Calculated properties

1. the aqueous cleavage of the In-O bond of InCl2(H2O)-OIn(OH)2(H2O) (a cluster model of In2O3) by HF2⁻, 3 further explicit waters, etchant at 1 mol/L, an alternative to the lowest path found, a path on which the metal first binds the new group: LC-ωPBE-D3(BJ)/SMD//B3LYP-D4 (remark: this method missed its lab check; the metal has fewer neighbors than in many solids, so may react far more easily than its film; the metal may hold too few waters; ωB97M-V's barriers on metals are below measured ones; forms with a further bridge, which can be much lower, were left out) ΔG‡ at 25 °C (maximum rise in G from the reactants or any prior minimum) 46.1 kJ mol⁻¹
2. Si–N bond cleavage in Si(NH₂)(OH)₂-NHSiH₃ (a silicon nitride cluster model) by OH⁻ with N(CH₃)₄⁺ in aqueous solution, 3 additional explicit water molecules, 1 M preassociated etchant, alternative associative pathway, not the lowest path found: PBE0-D3(BJ)/SMD//B3LYP-D4 (remark: this method missed its lab check; ωB97M-V's Si-N barriers are far below those from measured etch rates) ΔG‡ at 25 °C (maximum rise in G from the reactants or any prior minimum) 59.3 kJ mol⁻¹